Simulation summary

monoclinic K2AlGaSe4 (#5), C2 site ordering, fraction of unlike pairs = 100% by DFT-PBEsol -> calculated energy gap 2.48 eV
cubic Ca2CdSeO6 (#225) by DFT-PBEsol (remark: doubtful: the cell is unstable against strain in DFT) -> second-order elastic constant C11 266.1 GPa, second-order elastic constant C12 81.30 GPa, second-order elastic constant C44 -148.4 GPa
tetragonal CaNi2GeSi (#129) by MS1 -> atomic volume 15.6 A^3/atom
C5H5I3GaN (P21/c) by BEEF-vdW (remark: doubtful) -> me* 6.87 m_0
tetragonal RbTl2TaSe4 (#121) by DD-r2SCANH -> calculated minimum vertical band gap 3.259 eV
rhombohedral Ba3SiS4O (#160), 2 GPa by DFT-HSE06 -> calculated energy gap 3.86 eV
cubic PuGe3 (#221) by DFT-r2SCAN (remark: not the ground state) -> D(E) averaged from about 0.4 eV below to about 0.4 eV above EF 0.728 states/eV per atom, max. atomic spin moment ms 4.804 μ_B
tetragonal Mn2CuSnS4 (#121) by MACE-MPA-0 (machine-learned potential) -> bulk modulus B 48 GPa
orthorhombic BeZnSeTe (#25), -2% isotropic strain within the (010) plane by DFT-PBEsol -> lowest optical phonon frequency at Γ (imaginary shown as negative) 79.49 cm-1
orthorhombic La2YSnSb (#26) by DFT-PBEsol -> atomic volume 30.5 A^3/atom
hexagonal WTe2 (#187) by r2SCAN-L -> calculated minimum vertical band gap 1.068 eV
NiPd3Au2Sn8 (Pm) by DFT-r2SCAN -> heat of formation -0.30 eV/atom